Calculated properties

Q: What does LDA give for the (001) surface of scheelite-type CaMoO4 (I41/a) (11.3 Å film)?
A: The surface energy is 0.73 J/m².

Q: What does SevenNet-0 (machine-learned potential) give for the (1 1 0) Ti2Pd3 surface (#63) (thickness t = 8.9 Å)?
A: The surface energy is 1.28 J/m².

Q: What does MS-PBEl give for the (101) surface of Ti3Sb (I4/mcm) (11.6 Å film) (remark: doubtful: it includes the strain energy of another functional's geometry)?
A: The surface energy is 1.55 J/m².

Task: estimate the PET-OMAD-S (machine-learned potential) result for the (1 1 1) La3Sb surface (#221) (thickness t = 8.5 Å).
Answer: surface energy 0.59 J/m²

Task: estimate the r2SCAN result for the (0 1 0) PdAg4Sn surface (#12) (thickness t = 6.4 Å).
Answer: surface energy 0.94 J/m²

Q: What does r2SCAN+D3(BJ)-ATM give for the (0 0 1) ScPdIn2 surface (#63) (thickness t = 10.9 Å) (remark: doubtful: it includes the strain energy of another functional's geometry)?
A: The surface energy is 1.51 J/m².

Q: What does SevenNet-l3i5 (machine-learned potential) give for the (0 1 0) GeSiC surface (#8) (thickness t = 5.0 Å)?
A: The surface energy is 0.81 J/m².

Task: estimate the HSE06 result for the (11-20) ZrCrAlC surface (#187) (thickness t = 6.1 Å) (remark: doubtful: it includes the strain energy of another functional's geometry).
Answer: surface energy 2.08 J/m²

Task: estimate the r2SCAN+rVV10 result for the (1 0 0) RuCoNi surface (#12) (thickness t = 20.9 Å) (remark: doubtful: it includes the strain energy of another functional's geometry).
Answer: surface energy 2.82 J/m²

Task: estimate the PET-OMat-S (machine-learned potential) result for the (1 1 0) MgPd8 surface (#139) (thickness t = 11.7 Å).
Answer: surface energy 1.42 J/m²

Task: estimate the PBEsol result for the (1 1 0) V2MoAu surface (#123) (thickness t = 4.4 Å).
Answer: surface energy 2.18 J/m²

Task: estimate the r2SCAN+rVV10 result for the (111) surface of Mg6Si2N (Fm-3m) (9.8 Å film) (remark: doubtful: it includes the strain energy of another functional's geometry).
Answer: surface energy 0.91 J/m²

Q: What does vdW-DF-cx give for the (110) surface of LiTaRuSi (F-43m) (6.4 Å film) (remark: doubtful: it includes the strain energy of another functional's geometry)?
A: The surface energy is 2.56 J/m².

Q: What does r2SCAN+SOC give for the (0 0 1) CeRuSn surface (#12) (thickness t = 4.8 Å) (remark: doubtful: it includes the strain energy of another functional's geometry)?
A: The surface energy is 1.17 J/m².

Task: estimate the PBEsol result for the (11-20) CdZn2Se2Te surface (#156) (thickness t = 6.3 Å).
Answer: surface energy 0.35 J/m²

Task: estimate the LDA result for the (110) surface of CaSc4Pd5 (P4/mmm) (4.7 Å film) (remark: doubtful: it includes the strain energy of another functional's geometry).
Answer: surface energy 1.38 J/m²

Q: What does PET-OMat-S (machine-learned potential) give for the (110) surface of Pd2InAl (P4/mmm) (13.0 Å film)?
A: The surface energy is 0.92 J/m².

Task: estimate the r2SCAN result for the (010) surface of InAlSe2 (P-1) (15.1 Å film) (remark: doubtful: it includes the strain energy of another functional's geometry).
Answer: surface energy 0.15 J/m²

Task: estimate the PBEsol result for the (1 0 0) ordered Mg0.2Cd0.8S0.6Te0.4 surface (#119) (thickness t = 6.5 Å).
Answer: surface energy 0.39 J/m²

Task: estimate the HSE06 result for the (1 0 0) Ag7Al3 surface (#2) (thickness t = 7.8 Å) (remark: doubtful: it includes the strain energy of another functional's geometry).
Answer: surface energy 1.00 J/m²

Task: estimate the SevenNet-l3i5 (machine-learned potential) result for the (11-20) SrAg2Te2 surface (#164) (thickness t = 11.6 Å).
Answer: surface energy 0.31 J/m²

Q: What does PET-OMat-S (machine-learned potential) give for the (010) surface of Na2TlAs (P21/m) (6.8 Å film)?
A: The surface energy is 0.33 J/m².

Task: estimate the SevenNet-l3i5 (machine-learned potential) result for the (10-11) Ir2Pd3 surface (#166) (thickness t = 7.1 Å).
Answer: surface energy 1.42 J/m²

Q: What does PBEsol give for the (1 0 0) Mn3Co4Ga surface (#139) (thickness t = 6.0 Å)?
A: The surface energy is 2.68 J/m².